DFT results

Mg2TiSiO6 (R3, #146) (+2.4% uniaxial strain along [11-20], other dimensions held) was studied in PBEsol (remark: doubtful), where its electron effective mass equals 5.00 electron masses.